First-principles data

Crystal & Symmetry & System & Method & Remark & Result \\
\hline
rhombohedral MgHfN$_{2}$ & R$\bar{3}$m & nitrogen-site silicon, site fraction 1/14 & HSE06 & doubtful: a hybrid seldom loses a moment, so this one has probably kept a false state from its start & computed widest DOS gap near the Fermi level E$_{F}$ 0.840 eV; computed E$_{LUMO}$ − E$_{HOMO}$ 0.000 eV; M$_{tot}$ per cell 0.000 μ_B; maximum spin magnetic moment on a single atom 0.000 μ_B \\
double perovskite Sr$_{2}$LuNbO$_{6}$(010) slab & - & 8.7 Å slab & HSE06 & - & electron affinity 2.01 eV \\
PuBi & Fm-3m & - & MS-PBEl & not the ground state & net magnetic moment μ 2.53 μB per atom \\
tetragonal Sc$_{2}$HfIr$_{9}$ & P4/mmm & neutral antisite hafnium on the iridium sublattice (site 2 of 4), 24-atom supercell, elemental reference states & MACE-MPA-0 (machine-learned potential) & - & E$_{f}$ -0.59 eV \\
Ca2Pt4AgGa3 & P-4m2 & Zn substituting for Ga (5-fold site), 1 in 12 & r²SCAN-L & - & DOS within ~0.4 eV of E$_{F}$ 0.362 states/eV per atom \\
tetragonal Na$_{2}$AgCl$_{3}$(001) slab & I4/mmm & 8.3 Å slab & r2SCAN & - & VBM depth below vacuum 5.07 eV \\
orthorhombic Mg$_{7}$Pt$_{2}$Au$_{2}$ & Imm2 & magnesium-site lithium (next to 1 Au, 8 Mg and 3 Pt), 7.14% Li doping & LDA & - & DOS within ~0.4 eV of E$_{F}$ 0.338 states/eV per atom \\
LaRh2Zn5 & Immm & - & r²SCAN+D3(BJ) & - & E$_{form}$ -0.42 eV per atom \\
monoclinic ZrTiB & Cm & - & r2SCAN & - & K$_{0}$ 137 GPa \\
monoclinic ordered In$_{0.75}$Al$_{0.25}$P$_{0.5}$As$_{0.5}$ & C2 & neutral antisite phosphorus on the indium sublattice (site 2 of 2), 32-atom supercell & HSE06 & doubtful & computed widest DOS gap near the Fermi level E$_{F}$ 0.209 eV; M$_{tot}$ per cell 0.000 μ_B \\
Pd3AuCu & C2/c & (001) surface, 8.9 Å film & PBEsol & - & surface energy γ 1.49 J/m^2 \\
trigonal SnGeTe$_{3}$ & P$\bar{3}$1m & neutral antisite tin on the germanium sublattice, 30-atom supercell, elemental reference states & MACE-MPA-0 (machine-learned potential) & doubtful: it includes the strain energy of another functional's geometry & E$_{f}$ 0.14 eV \\